LDA predicts that a 2D form of WReO6 (+1% biaxial strain in its plane) has a theoretical band gap of 0.0 eV. HSEsol gives InN (space group F-43m) (-1% biaxial strain in the (001) plane) a theoretical band gap of 0.5 eV. In the lab, unstrained InN (zincblende, F-43m) shows a band gap of 0.61 eV (direct). PBE predicts that Sn2GeSi (space group Cm, no. 8) (+1.6% uniaxial strain along [100]) has a theoretical band gap of 0.0 eV. HSE06 predicts that MgS3 (space group Pmm2, no. 25) has a theoretical band gap of 0.0 eV.